Calculated properties

α-cristobalite SiO$_{2}$(101) surface with 4.9 single silanols/nm², etch step (*O)3SiF + HF(g) + MeOH(g) → (*O)2SiF2 + *OH + CH3OH(g) (HF breaking the Si-O back bond, with MeOH as the proton's relay), simulation cell of 1.63 nm² / r2SCAN+rVV10 (remark: this method missed its lab check on barriers; a better way to the gas may need less) / overall activation energy (maximum energy rise from any state to any later state, desorption included) 1.61 eV
SiH3SiH2SiH2 adsorbed on Si/Ti-terminated C54-TiSi2(131) (axes a < b < c) / optB88-vdW//rev-vdW-DF2 (remark: the same calculation in rev-vdW-DF2 missed its lab check; a bond is so stretched that an adsorbate may be little more than its pieces) / E$_{f}$ (vs. SiH$_{4}$(g), H$_{2}$(g)) -2.12 eV
vacancy of In beside a vacancy of Se in free-standing monolayer InSe / rev-vdW-DF2 (remark: not checked against measurements) / E$_{bind}$ (neutral defects, energy cost of separating the pair) 0.99 eV
gaseous Nb(NtBu)(NEt2)2⁺, singlet, rearranged, cation of: (tert-butylimido)bis(diethylamido)niobium / ωB97X-D3(BJ) / q$_{Hirshfeld}$(Nb) 0.84 e
perovskite SrTiO3 with 4 Ca for Sr in 8 formula units, one quasi-random cell, (001) film at 0% biaxial strain, space group Pm, pseudocubic axes a ≤ b, single domain at 0 K and fixed strain / DFT-LDA (remark: the same calculation in r2SCAN+rVV10 missed its lab check; the perovskite cell's tilts and polarity may come from its cation order; for one orientation of the dopants; the cell is polar, so this may be a frozen ferroelectric's response; omits the quantum motion that keeps real SrTiO3 non-polar) / large-signal out-of-plane permittivity over ±1 MV/cm 120 / electric-field-induced polarisation normal to the film plane at 1 MV/cm 10.52 μC/cm2 / out-of-plane W$_{st}$ at 1 MV/cm 5.07 J/cm³
single Au atom on Se-deficient freestanding monolayer 1H-WSe$_{2}$, two neighbouring Se atoms removed from the top surface, landing site when arriving from above / r2SCAN+rVV10 / atoms-in-molecules (AIM) charge on Au -0.35 e / Hirshfeld magnetic moment of Au 0.07 Bohr magnetons / M$_{tot}$ 1 Bohr magnetons / shortest Au–W distance d$_{min}$ 2.69 Å
amorphous Si$_{3}$N$_{4}$ with 4.3×10¹⁴ cm⁻² NH$_{2}$ and 4.3×10¹⁴ cm⁻² NH, reaction [C2H3O2]* + Ru(EtCp)(NC4H4) → EtCp* + [C2H3O2]Ru(NC4H4) (Ru(EtCp)(NC4H4) = (ethylcyclopentadienyl)(pyrrolyl)ruthenium) at a full inhibitor layer of acetic acid (bound by AcOH + NH2* → C2H3O2* + NH3; 4.3 per nm²), less one molecule per cell,, A = 1.16 nm² per cell / ωB97M-V//r2SCAN+rVV10 (remark: not checked against measurements; from a constrained structure, not a true saddle; its edge-sharing tetrahedra may be unusually reactive; one patch of a glass that a learned potential made; the slab has a lower form) / apparent activation energy relative to the separated reactants 4.18 eV / surface reaction barrier starting from the adsorbed state 5.38 eV
cluster of 6 Cu atoms on Al(111), most stable cluster geometry obtained, surface reaction not included / r2SCAN+rVV10 (remark: this method missed its lab check) / island binding energy per atom with respect to well-separated adatoms (> 0 if bound) 0.58 eV / energy required to detach a single atom from the cluster onto the bare surface as an isolated adatom 0.78 eV / E$_{f}$/atom, referenced to the bulk metal 0.48 eV / cohesive energy per atom of the adsorbed cluster, including its bonding to the surface, vs. free atoms (positive = bound) 3.66 eV / reaction energy for dissociation into adsorbed fragments of 4 and 2 atoms 1.05 eV / reaction energy for dissociation into adsorbed fragments of 3 and 3 atoms 0.91 eV
SiO$_{2}$ (amorphous, Si:OH = 6:1, model formula Si$_{36}$O$_{75}$H$_{6}$), reaction Si-OH + HCl → Si-Cl + H2O of one molecule with one Si-OH bond, at one typical 1.62 Å bond of the attacked SiO4 unit, leaving O attached to 1 H and 1 Si, its other bond at 122° to this one / r2SCAN+rVV10 (remark: barely checked against measurements; the glass is a bond-switching model; probably about 0.2 eV too low, to judge by coupled cluster on molecules; leaves out any barrier to the bond's final parting) / transition-state energy relative to the gas-phase molecule and pristine glass 0.95 eV / barrier to reaction from the molecule's energetically most favourable state beside the bond 1.35 eV
the aqueous cleavage of the Si-N bond of Si(NH2)2F-NHSiH3 (a cluster model of silicon nitride) by water (helped by ethylenediamine), 3 further explicit waters, etchant at 1 mol/L, associative path / ωB97M-V/SMD//B3LYP-D4 (remark: this method missed its lab check) / ΔE(IM3, adduct) relative to separated reactants -59.6 kJ mol⁻¹ / electronic energy of the fourth transition structure (breaking of the Si–N bond) measured from the reactants at infinite separation -44.1 kJ mol⁻¹ / electronic energy of the exit-channel complex relative to the separated-reactant asymptote -113.1 kJ mol⁻¹
diamond cubic silicon (Fd$\bar{3}$m, No. 227), $\mathrm{V_{Si}}$-$\mathrm{O_{i}}$, charge -1, spin 1/2, about C2v symmetry, nucleus: O with 2 Si at 1.68 Å, part of the defect, 3.05 Å from the atom with the most spin / HSE06 hybrid DFT / isotropic part of the ¹⁷O hyperfine tensor 8.78 MHz / electron–nuclear dipolar coupling constant T for ¹⁷O (A∥ = A$_{iso}$ + 2T) -1.41 MHz / oxygen-17 quadrupole coupling constant (QCC) -6.88 MHz / EFG asymmetry parameter η 0.11 / ∫(ρ↑ − ρ↓) dV over the atom's Voronoi cell 0.027 electrons / s-projected spin magnetization within the atom's PAW sphere -0.001 electrons
surface dissociation step C$_{2}$H$_{5}$* + * → CH$_{3}$CH* + H* on Si/Ti-terminated Ti$_{5}$Si$_{3}$(0001) / rev-vdW-DF2 (remark: the program warned about an electronic state; the barrier may be too low, as DFT didn't follow the whole path) / C-H separation at the saddle point for the dissociating bond 1.96 Å / imaginary frequency of the transition state (magnitude, rigid slab) 553 1/cm / ZPE correction to E$_{a}$,fwd -0.17 eV